Computed values

Compound & Case & Theory & Remark & Initial-state O 1s binding-energy shift (relative to its element's mean in the defect-free film) [eV] & Initial-state O 1s binding-energy shift (relative to the same atom without the defect) [eV] \\
\hline
melt-quenched amorphous InGaZnO₄ (quench rate 3 K/ps) & O atom (bonded to 2 In and 1 Zn; 3.53 Å from the defect) at an O vacancy (charge 0; the missing O was bonded to 1 In, 1 Ga and 2 Zn; nearest metals Zn at 1.7 Å, Ga at 1.8 Å, Zn at 2.3 Å, In at 2.4 Å and Zn at 2.9 Å) & r2SCAN meta-GGA & not checked against measurements; a learned potential made the glass; with the core hole its sign may differ & -0.52 & -0.09 \\